Relaxed structures from a DFT study of V on Si's site at the Si core of the 30° Shockley partial in SiC (F-43m)

They can include metastable forms and reference structures, such as a clean host or a free molecule. Learned potentials proposed many of the starting structures, and made any amorphous part.

The defect in the dipole's cell (C288Si287V, charge -1, net moment 2 μB), relaxed in r2SCAN:
576
Lattice="16.4965 -15.1155 0.7512 15.6266 15.1155 -0.6638 0 0 12.3218" pbc="T T T"
C 9.608 7.227 -0.273
Si 20.343 5.345 -0.164
C 20.322 7.225 -0.171
Si 11.405 7.854 -0.191
Si 22.093 7.859 -0.226
C 11.423 9.745 -0.172
C 16.854 2.197 -0.053
Si 13.274 2.825 -0.091
Si 18.62 2.829 -0.077
C 13.224 4.709 -0.142
C 18.573 4.713 -0.122
Si 15.005 5.337 -0.121
C 14.987 7.223 -0.133
Si 16.767 7.851 -0.129
C 16.771 9.737 -0.106
Si 13.218 10.372 -0.11
Si 18.547 10.362 -0.124
C 18.569 12.247 -0.073
Si 11.668 0.3 0.041
Si 16.937 0.311 0.032
C 13.267 12.255 -0.042
Si 15.062 12.903 -0.022
C 9.975 -0.362 0.115
Si 9.988 -2.252 0.229
Si 20.632 -2.189 0.18
C 22.516 -5.337 0.318
C 24.309 -2.77 0.331
Si 8.252 -4.815 0.367
Si 24.312 -4.682 0.386
C 8.273 -2.994 0.36
C 6.463 -5.391 0.453
Si 4.705 -2.234 0.546
Si 26.131 -2.165 0.666
C 4.737 -0.337 0.657
Si 3.049 0.318 0.742
C 31.696 -0.319 0.848
Si 29.927 0.317 0.874
C 3.239 2.211 0.912
Si 5.058 2.821 0.973
C 26.203 -0.338 1.082
Si 26.53 2.905 1.141
C 5.099 4.713 1.058
C 26.538 4.785 1.187
Si 6.904 5.32 1.189
Si 8.708 7.874 1.24
C 7.37 -0.501 1.259
C 8.786 2.145 1.317
C 24.75 2.35 1.275
C 10.526 4.7 1.328
Si 22.998 5.386 1.291
C 22.983 7.256 1.297
Si 10.566 2.81 1.384
Si 21.276 2.843 1.407
C 15.904 4.71 1.427
C 21.237 4.728 1.368
Si 12.315 5.334 1.381
Si 17.679 5.339 1.418
C 12.305 7.223 1.363
C 17.658 7.223 1.407
Si 19.433 7.849 1.379
Si 14.093 7.852 1.404
C 14.107 9.739 1.429
C 19.431 9.73 1.398
Si 15.891 10.37 1.445
C 23.061 -0.311 1.505
C 14.181 2.195 1.473
C 19.517 2.204 1.469
Si 15.953 2.825 1.475
C 15.934 12.259 1.505
Si 17.719 12.895 1.494
C 12.525 -0.324 1.62
C 17.844 -0.318 1.585
Si 9.001 0.269 1.571
Si 14.28 0.31 1.583
Si 19.601 0.319 1.555
Si 24.693 0.529 1.634
C 14.411 -12.899 1.693
Si 16.185 -12.273 1.67
C 16.235 -10.379 1.731
Si 18.018 -9.755 1.742
Si 16.219 -4.718 1.739
C 16.172 -2.833 1.689
Si 12.609 -2.209 1.707
Si 17.942 -2.203 1.685
Si 12.689 -9.734 1.78
C 18.033 -7.863 1.765
C 12.691 -7.85 1.8
Si 14.464 -7.229 1.766
Si 19.819 -7.238 1.8
C 14.445 -5.344 1.753
C 19.809 -5.347 1.781
Si 10.887 -4.734 1.817
Si 21.596 -4.712 1.829
C 10.854 -2.851 1.781
C 21.552 -2.825 1.765
Si 7.358 -2.303 1.84
Si 23.332 -2.156 1.784
C 23.415 -7.887 1.919
Si 9.136 -7.246 1.899
C 9.123 -5.377 1.91
C 25.219 -5.333 1.963
Si 5.576 -4.764 2.008
C 5.59 -2.892 2.036
Si 27.028 -4.728 2.11
Si 5.798 0.274 2.113
C 27.07 -2.847 2.186
Si 28.879 -2.215 2.252
C 2.196 -0.326 2.277
Si 0.446 0.316 2.323
C 29.021 -0.32 2.402
Si 27.275 0.321 2.503
C 5.991 2.154 2.504
C 27.375 2.229 2.658
Si 25.66 5.394 2.739
Si 7.817 2.745 2.78
Si 23.893 2.949 2.837
C 7.814 4.663 2.766
C 23.875 4.805 2.824
Si 9.607 5.321 2.841
C 9.609 7.226 2.807
C 13.221 4.705 2.938
Si 20.345 5.348 2.916
C 14.988 7.222 2.947
C 20.324 7.23 2.909
Si 11.405 7.853 2.891
Si 22.095 7.867 2.853
C 11.422 9.745 2.911
C 11.484 2.183 2.967
C 16.857 2.197 3.026
C 22.162 2.226 2.951
Si 13.267 2.819 2.992
Si 18.621 2.83 3.003
C 18.575 4.715 2.958
Si 15.004 5.335 2.959
Si 16.77 7.851 2.951
C 16.778 9.739 2.974
Si 13.216 10.373 2.97
Si 18.558 10.367 2.956
C 13.26 12.263 3.039
C 18.602 12.258 3.005
C 15.191 -0.32 3.129
C 20.479 -0.31 3.127
Si 11.585 0.302 3.134
Si 16.945 0.311 3.112
Si 22.219 0.332 3.053
Si 15.056 12.898 3.058
C 17.065 -12.903 3.201
Si 13.526 -12.27 3.249
Si 18.857 -12.275 3.211
C 13.51 -2.839 3.246
Si 15.271 -2.205 3.217
C 9.791 -0.342 3.216
C 13.567 -10.375 3.304
C 18.907 -10.383 3.283
Si 15.345 -9.751 3.28
Si 20.702 -9.763 3.338
C 15.354 -7.86 3.302
Si 17.134 -7.235 3.301
C 11.785 -5.354 3.343
C 17.119 -5.346 3.288
Si 13.551 -4.722 3.294
Si 18.9 -4.719 3.304
C 18.851 -2.833 3.25
Si 9.944 -2.219 3.314
Si 20.627 -2.194 3.266
C 10.029 -7.856 3.417
C 20.721 -7.865 3.355
Si 11.801 -7.233 3.351
Si 22.517 -7.238 3.43
C 22.521 -5.33 3.397
C 24.327 -2.749 3.408
C 6.455 -5.373 3.534
Si 8.217 -4.734 3.454
Si 24.318 -4.675 3.464
C 8.179 -2.816 3.452
Si 4.768 -2.243 3.622
Si 26.179 -2.175 3.719
C 4.952 -0.349 3.713
Si 3.149 0.303 3.804
C 31.655 -0.322 3.924
Si 29.901 0.317 3.974
Si 24.761 0.537 3.985
C 3.264 2.198 3.986
Si 5.074 2.81 4.046
C 26.409 -0.31 4.059
C 5.105 4.708 4.13
Si 26.539 2.904 4.228
C 26.549 4.776 4.257
Si 6.906 5.319 4.266
Si 8.709 7.874 4.319
C 8.752 2.126 4.416
C 24.78 2.353 4.361
C 10.519 4.691 4.411
Si 22.993 5.393 4.379
C 12.304 7.217 4.443
C 22.981 7.261 4.379
Si 10.553 2.796 4.472
Si 21.269 2.846 4.492
C 15.905 4.709 4.507
C 21.233 4.731 4.45
Si 12.312 5.328 4.462
Si 17.679 5.338 4.498
C 17.658 7.221 4.488
Si 14.093 7.849 4.483
Si 19.432 7.848 4.461
C 14.108 9.738 4.506
C 19.428 9.728 4.482
Si 15.893 10.369 4.523
C 23.185 -0.275 4.611
Si 14.284 0.309 4.646
Si 19.587 0.32 4.647
C 14.184 2.194 4.551
C 19.511 2.206 4.551
Si 15.955 2.824 4.554
C 15.937 12.258 4.578
Si 17.722 12.895 4.565
C 12.532 -0.327 4.668
C 17.834 -0.318 4.671
C 14.396 -12.901 4.773
Si 16.179 -12.272 4.75
C 16.229 -10.379 4.811
Si 18.015 -9.752 4.822
C 18.031 -7.861 4.845
Si 14.464 -7.231 4.848
C 14.445 -5.346 4.836
Si 16.218 -4.719 4.821
C 10.855 -2.856 4.836
C 16.169 -2.834 4.772
C 21.57 -2.811 4.844
Si 12.609 -2.212 4.774
Si 17.938 -2.203 4.768
Si 8.93 0.262 4.823
Si 12.693 -9.735 4.862
C 12.691 -7.852 4.881
Si 19.82 -7.235 4.881
C 19.813 -5.342 4.862
Si 10.887 -4.736 4.884
Si 21.603 -4.704 4.909
Si 23.362 -2.141 4.874
C 23.416 -7.887 4.997
Si 9.134 -7.246 4.962
C 9.124 -5.379 4.957
C 25.218 -5.332 5.042
Si 5.573 -4.769 5.101
C 5.578 -2.901 5.149
Si 7.336 -2.296 5.102
Si 27.025 -4.726 5.191
C 27.06 -2.835 5.27
Si 28.876 -2.208 5.343
C 2.205 -0.324 5.317
Si 0.45 0.315 5.376
Si 5.723 0.291 5.365
C 29.006 -0.315 5.508
Si 27.246 0.34 5.599
C 5.958 2.178 5.602
C 7.343 -0.489 5.681
C 27.381 2.234 5.738
C 7.808 4.671 5.848
Si 25.657 5.388 5.817
Si 7.798 2.76 5.87
Si 23.897 2.913 5.906
C 23.878 4.785 5.898
Si 9.605 5.322 5.921
C 9.608 7.226 5.886
Si 22.092 7.86 5.936
C 11.501 2.185 6.046
C 22.161 2.226 6.025
C 13.224 4.709 6.019
C 18.572 4.714 6.04
Si 15.005 5.337 6.04
Si 20.342 5.346 5.998
C 14.988 7.222 6.027
C 20.321 7.226 5.991
Si 16.767 7.85 6.032
Si 11.406 7.851 5.968
C 11.425 9.74 5.985
Si 13.22 10.37 6.048
Si 18.548 10.362 6.037
Si 22.257 0.34 6.116
C 16.854 2.197 6.109
Si 13.274 2.825 6.07
Si 18.619 2.83 6.086
C 16.772 9.735 6.055
C 18.57 12.246 6.087
C 13.269 12.259 6.115
Si 15.067 12.898 6.137
C 15.173 -0.319 6.213
C 20.499 -0.304 6.189
Si 11.668 0.3 6.202
Si 16.936 0.311 6.195
C 17.066 -12.904 6.272
Si 13.529 -12.267 6.337
Si 18.86 -12.277 6.285
C 13.499 -2.835 6.327
C 18.855 -2.831 6.328
Si 15.264 -2.205 6.298
Si 20.632 -2.189 6.342
C 9.975 -0.362 6.276
C 13.568 -10.375 6.386
C 18.907 -10.385 6.357
Si 15.345 -9.75 6.362
Si 20.703 -9.768 6.414
C 15.355 -7.86 6.383
C 20.721 -7.87 6.434
Si 11.797 -7.231 6.432
Si 17.135 -7.235 6.383
C 11.775 -5.349 6.423
C 17.12 -5.346 6.368
Si 13.546 -4.72 6.375
Si 18.902 -4.718 6.384
Si 9.988 -2.251 6.39
C 10.022 -7.85 6.494
Si 22.516 -7.242 6.51
C 22.518 -5.335 6.478
Si 8.251 -4.813 6.528
Si 24.315 -4.683 6.546
C 8.273 -2.993 6.522
C 24.319 -2.765 6.491
C 6.462 -5.39 6.615
Si 4.706 -2.234 6.707
Si 26.15 -2.173 6.801
C 4.739 -0.337 6.815
Si 3.052 0.318 6.9
C 31.689 -0.322 6.996
Si 29.931 0.316 7.047
C 26.298 -0.282 7.092
C 3.24 2.211 7.072
Si 5.059 2.82 7.133
C 5.099 4.713 7.218
Si 26.529 2.893 7.309
C 26.545 4.768 7.334
Si 6.904 5.318 7.35
C 7.37 -0.501 7.42
C 24.755 2.352 7.424
Si 8.708 7.87 7.4
C 8.786 2.145 7.478
Si 10.566 2.81 7.545
C 10.526 4.701 7.489
C 21.235 4.729 7.53
Si 12.315 5.334 7.542
Si 22.996 5.388 7.455
C 12.305 7.224 7.525
C 22.982 7.257 7.46
Si 19.433 7.85 7.541
C 14.181 2.195 7.635
C 19.517 2.205 7.631
Si 15.953 2.825 7.636
Si 21.275 2.845 7.57
C 15.904 4.71 7.589
Si 17.679 5.339 7.579
C 17.658 7.223 7.569
Si 14.093 7.851 7.564
C 14.106 9.738 7.588
C 19.43 9.731 7.56
Si 15.891 10.37 7.605
C 17.844 -0.318 7.747
C 23.09 -0.317 7.658
Si 9.002 0.27 7.732
Si 14.28 0.31 7.745
Si 19.601 0.32 7.718
Si 24.729 0.532 7.749
C 15.935 12.258 7.664
Si 17.72 12.895 7.654
Si 16.186 -12.273 7.831
C 16.171 -2.834 7.85
Si 17.942 -2.203 7.846
C 12.525 -0.324 7.781
C 14.406 -12.903 7.852
C 16.232 -10.381 7.891
Si 18.016 -9.756 7.903
Si 12.69 -9.738 7.943
C 18.031 -7.864 7.926
Si 14.464 -7.232 7.927
C 14.445 -5.346 7.914
C 19.808 -5.348 7.942
Si 16.219 -4.719 7.9
C 10.854 -2.851 7.942
C 21.553 -2.826 7.924
Si 12.608 -2.209 7.868
Si 23.333 -2.168 7.947
C 12.69 -7.855 7.959
Si 19.818 -7.24 7.961
Si 10.886 -4.734 7.978
Si 21.596 -4.715 7.99
Si 7.358 -2.302 8.002
C 23.415 -7.889 8.079
Si 9.135 -7.245 8.06
C 9.123 -5.376 8.07
C 25.218 -5.339 8.122
Si 5.575 -4.763 8.17
C 5.589 -2.891 8.197
Si 27.027 -4.734 8.262
C 27.067 -2.855 8.326
Si 5.798 0.274 8.273
Si 28.882 -2.219 8.416
C 2.2 -0.326 8.43
Si 0.453 0.316 8.478
C 29.04 -0.326 8.559
Si 27.3 0.31 8.644
C 5.99 2.154 8.664
C 27.383 2.218 8.815
Si 7.817 2.745 8.941
C 7.814 4.663 8.927
Si 25.662 5.389 8.897
Si 23.902 2.939 9
C 23.878 4.797 8.982
Si 9.607 5.321 9.002
C 9.608 7.226 8.968
Si 22.095 7.867 9.016
C 11.483 2.184 9.128
C 22.167 2.224 9.109
C 13.22 4.706 9.1
C 18.575 4.715 9.119
Si 15.003 5.336 9.121
Si 20.345 5.348 9.078
C 14.988 7.223 9.108
C 20.324 7.23 9.071
Si 11.403 7.856 9.052
Si 16.769 7.852 9.113
C 16.777 9.74 9.135
C 11.418 9.75 9.071
Si 13.215 10.372 9.13
Si 18.557 10.368 9.117
Si 22.235 0.33 9.21
C 16.857 2.198 9.188
Si 13.267 2.819 9.153
Si 18.621 2.831 9.165
C 13.261 12.256 9.195
C 18.601 12.259 9.166
Si 15.056 12.902 9.218
C 15.191 -0.32 9.29
C 20.489 -0.31 9.283
Si 11.585 0.303 9.295
Si 16.945 0.312 9.273
C 17.065 -12.902 9.358
Si 13.531 -12.27 9.418
Si 18.857 -12.275 9.371
C 18.907 -10.384 9.443
Si 15.345 -9.751 9.443
C 17.119 -5.346 9.449
C 13.51 -2.839 9.407
C 18.852 -2.832 9.41
Si 15.271 -2.205 9.378
Si 20.63 -2.195 9.426
C 9.791 -0.342 9.377
C 13.568 -10.375 9.466
Si 20.701 -9.764 9.499
C 15.354 -7.86 9.463
C 20.719 -7.868 9.515
Si 11.801 -7.234 9.512
Si 17.134 -7.235 9.463
C 11.785 -5.355 9.502
Si 13.551 -4.722 9.455
Si 18.901 -4.719 9.465
Si 9.943 -2.219 9.475
C 10.03 -7.86 9.571
Si 22.514 -7.243 9.591
C 22.515 -5.34 9.558
Si 8.217 -4.735 9.615
Si 24.31 -4.69 9.625
C 8.179 -2.816 9.613
C 24.313 -2.779 9.564
C 6.455 -5.373 9.696
Si 4.767 -2.242 9.783
Si 26.161 -2.215 9.853
C 4.95 -0.349 9.874
Si 3.148 0.303 9.964
C 26.367 -0.397 10.071
C 31.679 -0.32 10.07
Si 29.923 0.316 10.138
Si 24.775 0.518 10.123
C 3.263 2.198 10.146
Si 5.073 2.81 10.207
C 5.105 4.708 10.291
Si 26.556 2.903 10.412
C 26.548 4.784 10.408
Si 6.906 5.318 10.427
C 24.794 2.336 10.519
Si 22.997 5.388 10.539
C 22.982 7.257 10.539
Si 8.708 7.873 10.481
C 8.752 2.127 10.578
Si 10.552 2.796 10.633
C 10.518 4.692 10.572
C 21.235 4.729 10.61
Si 12.311 5.33 10.623
C 12.303 7.22 10.604
C 17.657 7.222 10.649
Si 19.432 7.848 10.622
Si 14.092 7.851 10.644
C 19.428 9.728 10.643
C 14.184 2.195 10.712
C 19.513 2.205 10.71
Si 15.954 2.825 10.715
Si 21.273 2.845 10.651
C 15.905 4.71 10.668
Si 17.679 5.339 10.659
C 14.106 9.739 10.668
Si 15.89 10.372 10.684
C 15.934 12.261 10.74
Si 17.72 12.897 10.726
C 12.532 -0.327 10.828
C 17.836 -0.318 10.83
C 23.197 -0.282 10.764
Si 14.284 0.309 10.806
Si 19.591 0.319 10.803
C 14.403 -12.897 10.935
Si 16.18 -12.27 10.912
C 16.17 -2.833 10.932
Si 12.609 -2.212 10.935
Si 17.94 -2.203 10.928
C 16.233 -10.377 10.972
Si 18.016 -9.751 10.983
Si 12.694 -9.733 11.027
C 18.032 -7.86 11.006
C 12.692 -7.849 11.042
Si 14.465 -7.229 11.01
Si 19.82 -7.236 11.042
C 14.446 -5.344 10.997
C 19.812 -5.343 11.023
Si 10.888 -4.737 11.045
Si 16.219 -4.718 10.982
C 10.855 -2.856 10.997
C 21.569 -2.813 11.004
Si 23.364 -2.151 11.032
Si 8.929 0.262 10.984
Si 9.136 -7.249 11.121
C 9.124 -5.381 11.116
Si 21.602 -4.707 11.07
C 23.416 -7.889 11.158
C 25.216 -5.334 11.205
Si 5.572 -4.768 11.262
C 5.577 -2.901 11.31
Si 7.336 -2.296 11.263
Si 27.022 -4.718 11.358
C 27.052 -2.822 11.438
Si 28.885 -2.196 11.5
C 2.206 -0.323 11.48
Si 0.45 0.315 11.539
Si 5.721 0.291 11.527
C 29.108 -0.348 11.649
C 7.341 -0.489 11.843
V 27.2 0.302 11.756
C 5.957 2.178 11.763
C 27.397 2.34 11.926
Si 7.797 2.76 12.032
C 7.808 4.672 12.009
Si 25.661 5.387 11.978
Si 23.906 2.9 12.068
C 23.882 4.777 12.056
Si 9.605 5.323 12.083
C 11.501 2.185 12.206
C 22.163 2.224 12.182
C 20.499 -0.305 12.345
Si 22.257 0.34 12.271
C 17.067 -12.903 12.434
Si 18.86 -12.276 12.446
C 15.174 -0.319 12.373
Si 13.526 -12.251 12.504
C 13.584 -10.354 12.548
C 18.909 -10.384 12.518
Si 15.351 -9.741 12.524
C 15.361 -7.852 12.544
Si 17.138 -7.231 12.544
C 17.122 -5.343 12.529
Si 13.546 -4.719 12.536
Si 18.903 -4.717 12.545
C 13.5 -2.834 12.488
C 18.855 -2.83 12.489
Si 15.265 -2.204 12.459
Si 20.703 -9.768 12.575
C 20.721 -7.87 12.595
Si 11.797 -7.23 12.593
C 11.776 -5.348 12.584
C 10.022 -7.849 12.654
Si 22.515 -7.242 12.671
